- YIr/diamond (100) contact: r2SCAN interfacial energy σ 3.06 J/m²
- NbSi2/diamond (100) contact: r2SCAN interfacial energy σ 4.36 J/m²
- NiGe/AlN (10-10) contact: r2SCAN interfacial energy σ 2.37 J/m²
- LaIr2/AlGaN2 (000-1) contact: r2SCAN interfacial energy σ 1.33 J/m²